First-principles data

| Crystal | Space group | System | Theory | Result |
|---|---|---|---|---|
| Rb3InV2O8 | P-3m1 | gap: HSE06, wavelength: 589, thickness: 500 | an independent-particle absorption spectrum (r²SCAN, shifted to HSE06's gap) | calculated offset of the absorption edge above E_g 0.13 eV; polarization anisotropy of the absorption onset 0.06 eV; optical absorption coefficient α at 589 nm 0.00 per μm; theoretical maximum solar cell efficiency for a film 500 nm thick 0.0 %; refractive index at 589 nm 1.88; double refraction for 589 nm light 0.052 |
| CoSbS | P213 | gap: own, wavelength: 589, thickness: 500 | DFT (r2SCAN) | calculated offset of the absorption edge above E_g 0.20 eV; calculated Kane parameter E_p for the transition across the lowest direct bandgap 0.14 eV; polarization anisotropy of the absorption onset 0.00 eV; optical absorption coefficient α at 589 nm 42.01 per μm; theoretical maximum solar cell efficiency for a film 500 nm thick 22.9 %; refractive index at 589 nm 4.66 |